DFT results

With r²SCAN, we obtain for Sc3HfCu2 (P4/mmm, no. 123) a unit cell dimension a of 3.217 angstrom, a unit-cell parameter c of 11.03 angstrom, a density ρ of 6.405 g/cm³, a mean distance to the closest neighbouring atom of 2.866 angstrom and a minimum atomic pair distance r_min of 2.791 angstrom.

Calculations on As substituting for S (As_S) (next to 1 Ag, 2 Cr and 1 Ti) in AgCrTiS4 (I212121, no. 24) (site fraction 1/16) with PBEsol+DMFT yield a largest paramagnetic-state d-shell local moment at long times of 3.054 μB and a largest instantaneous d-shell magnetic moment of 3.283 μB.

With r²SCAN, we obtain for MgRu6As4 (P-6m2) a unit cell dimension a of 7.215 angstrom and a unit-cell parameter c of 3.661 angstrom.

With r2SCAN+D4, we obtain for BaAl4 (I4/mmm, no. 139) (at a (001) biaxial strain of -1.5%) a DOS near EF (about ±0.4 eV) of 0.264 states/eV per atom.

With HSE06, we obtain for Se substituting for S (Se_S) (next to 2 Cd and 2 Zn) in CdZn2S3 (P31m, no. 157) (site fraction 1/18) a theoretical max. energy gap near EF of 2.764 eV and a theoretical highest occupied to lowest unoccupied eigenvalue gap of 2.764 eV.

With PET-OMat-S (machine-learned potential), we obtain for a Ti3FeIr2(1 1 0) slab (P4/mmm, no. 123) (t_film = 10.3 Å) a surface energy γ of 2.16 J m-2.

With N12, we obtain for Sr5Zn6 (C2/m, no. 12) a DOS near EF (about ±0.4 eV) of 0.817 states/eV per atom.

Calculations on a neutral Se vacancy (site 7 of 7) in Cd4Zn4SSe7 (P3m1) (48-atom cell) with r2SCAN+D3(BJ)-ATM yield a theoretical max. energy gap near EF of 1.293 eV and a theoretical highest occupied to lowest unoccupied eigenvalue gap of 1.293 eV.

With r2SCAN+D3(BJ)-ATM, we obtain for the (010) surface of Ca2ZrO4 (Pbam) (19.6 Å film) a VBM depth below vacuum of 5.07 eV.

With BEEF-vdW, we obtain for C substituting for N (C_N) (next to 2 Mg and 4 Zr) in MgZr4N5 (I4/m, no. 87) (site fraction 1/15) a substitutional energy of 1.98 eV.

Calculations on a Fe4Pt(1 1 0) slab (I4/m, no. 87) (t_film = 9.2 Å) with HSE06 yield a magnetic moment of 2.60 μB/atom.

With PET-OMAD-S (machine-learned potential), we obtain for In3Ga3N3PAs2 (P1, no. 1) a V/N of 18.4 Å3/atom.

Calculations on Sb2STe2 (Pm, no. 6) with MACE-MPA-0+D3(BJ) (machine-learned potential) yield a Hill-averaged shear modulus GH of 14.94 GPa, a VRH-averaged elastic modulus E of 38.43 GPa and a Poisson's ratio (Hill) of 0.286.

Calculations on Rb substituting for Ra (Rb_Ra) in Ra2ZrSnO6 (Fm-3m, no. 225) (site fraction 1/8) with RS-DDH (remark: doubtful) yield a total spin magnetic moment of the cell of 1 μB.

With PBEsol, we obtain for Ir2SnPb (Amm2) a DOS near EF (about ±0.4 eV) of 0.479 states/eV per atom and a mixing energy relative to IrSn and IrPb in the P63/mmc structure of 4.990 meV/atom.

With r²SCAN, we obtain for a neutral interstitial H atom (H_i) in Ti5Ru4Al (P4/mmm, no. 123) (40-atom simulation cell) a largest displacement of a host atom of 0.045 angstrom.

Calculations on the (100) surface of TaAsTe (Immm) (5.4 Å film) with PBEsol yield a DOS near EF (about ±0.2 eV) of 0.572 states/eV per atom.

Calculations on In substituting for Cd (In_Cd) (site 3 of 3) in MgCd5Te6 (P2, no. 3) (site fraction 1/10) with DD-RSH-CAM (remark: doubtful) yield a total spin magnetic moment of the cell of 1 μB.

With PET-OMat-S (machine-learned potential), we obtain for neutral antisite La on the Co sublattice (La_Co) (4-fold site) in La2Co3PtAs4 (P-4m2, no. 115) (30-atom simulation cell, with respect to the elemental phases) an E_f of 0.32 eV.

Calculations on neutral antisite Ga on the As sublattice (Ga_As) in Ga4N2PAs (Pm, no. 6) (32-atom simulation cell, with respect to the elemental phases) with BEEF-vdW (remark: doubtful: it includes the strain energy of another functional's geometry) yield an E_f of 0.97 eV.

With PBEsol, we obtain for a CsNaTe(1 0 0) slab (P4/nmm, no. 129) (t_film = 13.1 Å) an electron affinity χ of 2.05 eV.

Calculations on Ru4Ga (I4/m, no. 87) with PBEsol yield a V/N of 13.5 Å3/atom.

With PBEsol, we obtain for La2Ni2O5 (C2/c, no. 15) (remark: doubtful: the moment doesn't fit the electron count, so bands are partly filled on this k-mesh) a DOS near EF (about ±0.4 eV) of 0.249 states/eV per atom, a DOS spin polarization near EF of -39.96 % and a largest on-site spin moment of 0.989 μB.

With r2SCAN+D3(BJ)-ATM, we obtain for an YSeF(1 0 0) slab (P4/nmm, no. 129) (t_film = 11.5 Å) an electron affinity χ of 3.55 eV.

Calculations on Hf4CoAg (P4/mmm, no. 123) with PBEsol yield a V/N of 18.5 Å3/atom.

Calculations on a neutral vacant S site (Va_S) (site 3 of 5) in Hf2Zr2NbS10 (P-3m1, no. 164) (45-atom simulation cell, with respect to the elemental phases) with HSE06+D3(BJ) (remark: doubtful: it includes the strain energy of another functional's geometry) yield an E_f of 4.94 eV.

Calculations on a neutral interstitial O atom (O_i) in LaPdAl11 (P-1, no. 2) (26-atom simulation cell) with LDA yield a DOS near EF (about ±0.4 eV) of 0.390 states/eV per atom.

Calculations on a NaAg2Cl3(1 0 0) slab (I4/mmm, no. 139) (t_film = 3.9 Å) with MS1 (remark: doubtful: it includes the strain energy of another functional's geometry) yield a surface energy γ of 0.24 J m-2.

With r2SCAN+D3(BJ)-ATM, we obtain for Bi substituting for S (Bi_S) (site 3 of 6) in Sb3AsS6 (P21/m, no. 11) (site fraction 1/24) a theoretical highest occupied to lowest unoccupied eigenvalue gap of 0.000 eV.

With r²SCAN, we obtain for a neutral S vacancy (site 2 of 2) in Zn2STe (R3m) (32-atom cell) a theoretical max. energy gap near EF of 0.852 eV and a theoretical highest occupied to lowest unoccupied eigenvalue gap of 0.852 eV. Experiment gives undoped ZnS0.5Te0.5 (alloy) a band gap of 2.36 eV.

With HSE06+D3(BJ), we obtain for Hf3TiSe6Te2 (P2/m) a DOS near EF (about ±0.4 eV) of 0.150 states/eV per atom.

With r²SCAN, we obtain for an Ag7Cu3(1 1 0) slab (P4mm, no. 99) (t_film = 4.0 Å) a DOS near EF (about ±0.2 eV) of 0.313 states/eV per atom.